Computed values

| compound | symmetry | functional | result |
|---|---|---|---|
| Eu2Mn5Al12 | R-3m | DFT (r2SCAN) | distance between the nearest manganese and aluminum atoms 2.57 Å; closest Al–Al contact distance 2.60 Å; closest Mn–Mn contact distance 2.64 Å; distance between the nearest europium and aluminum atoms 3.29 Å |
| NaCeAuSe3 | P21/m | r²SCAN+rVV10 | net μ_spin (SOC) 0.29 μB per formula unit |
| Y8Ge5Bi | I-4 | DFT (r2SCAN) | maximum ρλ over the transport axes 68.8 ×10⁻¹⁶ Ω m²; current spin polarization 65 % |
| Li3Fe2(AsO4)3 | P21/c | r²SCAN+U | 3d orbital population per Fe atom (occupied states) 5.6; Fe 3d-band center vs. VBM (occupied states) -5.51 eV; 4s orbital population per As atom (occupied states) 0.5; As 4s-band center vs. VBM (occupied states) -8.54 eV; 4p orbital population per As atom (occupied states) 1.2; As 4p-band center vs. VBM (occupied states) -4.60 eV |
| K2Cu2Te5 | Cmcm | r²SCAN+rVV10 | DOS(E_F) 0.073 per eV per atom |
| K2TlUSe4 | P2/m | r²SCAN+rVV10 | principal EFG component V_zz at the Tl site -4.93 ×10²¹ V/m²; η_Q(Tl) 0.73 |
| YHfFe10 | Pmmm | DFT (r2SCAN) | mean Bader basin volume V_Bader of Y 14.8 Å^3; mean Bader basin volume V_Bader of Hf 14.9 Å^3; mean Bader basin volume V_Bader of Fe 14.2 Å^3 |
| Ag5AuSe4 | C2/m | DFT (r2SCAN) | maximum ρλ over the transport axes 138 ×10⁻¹⁶ Ω m² |
| Sr2NiIrZn6 | R-3m | DFT (r2SCAN) | unscreened Drude plasma frequency ħω_p 2.87 eV; minimum unscreened ħω_p over polarizations 2.73 eV; lowest plasmon frequency 12.29 eV; solar-weighted absorptance of an optically thick sample 50 %; visible transmittance T_vis at a film thickness of 10 nm 36 %; spectral width of the hyperbolic regime 0.00 eV |
| Sc7Ga2Te2 | Imm2 | DFT (r2SCAN) | mean Bader basin volume V_Bader of Sc 14.7 Å^3; mean Bader basin volume V_Bader of Ga 35.6 Å^3; mean Bader basin volume V_Bader of Te 38.3 Å^3 |
| KAgZnS2 | Cmme | r²SCAN+SOC | r2SCAN-calculated gap including spin-orbit effects 2.18 eV |
| CsLiRu2O8 | C2/m | DFT (r2SCAN) | calculated band gap of the insulating spin channel 2.78 eV |